{"compound": "H scission step SiH2OC(CH3)(CHC(CH3)(O))* → SiHOC(CH3)(CHC(CH3)(O))* + H* on the (321) facet of Mo", "method": "r²SCAN+rVV10//rev-vdW-DF2", "remark": "the same calculation in rev-vdW-DF2 missed its lab check", "activation barrier from the adsorbed reactant [eV]": 0.16}
{"compound": "reaction Ru(C6H6)(tmm)* → Ru(cyclo[CCHCHCHCHCH])(tmm)* + H* on Ru(0001)", "system": "tmm: trimethylenemethane", "method": "rev-vdW-DF2", "remark": "this method missed its lab check", "activation barrier from the adsorbed reactant [eV]": 0.70, "energy of the transition state relative to the gas-phase reactant [eV]": -1.04}